DFT results

Task: estimate the r2SCAN meta-GGA result for La2Sc2CSb2 (space group I4/mmm).
Answer: bulk modulus B 74 GPa

Q: What does r2SCAN meta-GGA give for orthorhombic B4MnMo2W (space group #38)?
A: The bulk modulus B is 292 GPa.

Q: What does r2SCAN meta-GGA give for rhombohedral CaO6Sc2Ti (space group #146)?
A: The bulk modulus B is 172 GPa.

Q: What does r2SCAN meta-GGA give for CdBeSe2 (space group I-42d)?
A: The bulk modulus B is 64 GPa.

Q: What does r2SCAN meta-GGA give for monoclinic Cu2Pd4Pt3 (space group #12)?
A: The bulk modulus B is 209 GPa.

Task: estimate the r2SCAN meta-GGA result for cubic Al2CuNTi3 (space group #227).
Answer: bulk modulus B 163 GPa

Q: What does r2SCAN meta-GGA give for triclinic Al3Fe3Si2 (space group #2)?
A: The bulk modulus B is 149 GPa.

Task: estimate the r2SCAN+rVV10 result for Y2Sb (space group I4/mmm).
Answer: bulk modulus B 63 GPa

Q: What does r2SCAN meta-GGA give for tetragonal Ba2BrO3Y (space group #129)?
A: The bulk modulus B is 59 GPa.

Q: What does r2SCAN meta-GGA give for tetragonal AlMo4 (space group #87)?
A: The bulk modulus B is 233 GPa.

Task: estimate the r2SCAN+rVV10 result for monoclinic GePdS2Se (space group #12).
Answer: bulk modulus B 28 GPa

Task: estimate the r2SCAN meta-GGA result for tetragonal Cu4Se3Tl (space group #123).
Answer: bulk modulus B 51 GPa